First-principles data

| Formula | System | Functional | Remark | Kinetic isotope effect on the forward rate, hydrogen over deuterium (at 125 °C) | Kinetic isotope effect on the forward rate, hydrogen over deuterium (at 400 °C) | Kinetic isotope effect on the reverse rate, hydrogen over deuterium (at 125 °C) | Kinetic isotope effect on the reverse rate, hydrogen over deuterium (at 400 °C) |
|---|---|---|---|---|---|---|---|
| vacant oxygen site near the boundary between the Al2O3 overlayer and arsenic-terminated In0.5Ga0.5As(001) | 5.2 Å into the amorphous Al2O3 from interface 1, the upper As-terminated (001) face of In0.5Ga0.5As against Al2O3, total charge 0, reaction: the O vacancy + H2 → 2 H on its cations | r2SCAN + harmonic transition-state theory | one path at one site in one model; only H's modes are counted, with one too many at the saddle; no tunnelling; not checked against measurements | 1.1 | 1.1 | 0.9 | 0.8 |